Simulation summary

| formula | case | method | remark | stable charge with the Fermi level at the VBM of InP [e] | stable charge with the Fermi level at the CBM of InP [e] |
|---|---|---|---|---|---|
| H interstitial near the interface between Al2O3 and In-terminated InP(001) | 1.5 Å into the InP from interface 2, the lower cation-terminated (001) face of InP against Al2O3, bonded to 1 P at charge +1, bonded to 2 In at charge -1 | TASK | one site in one model; shallow levels aren't counted | 1 | -1 |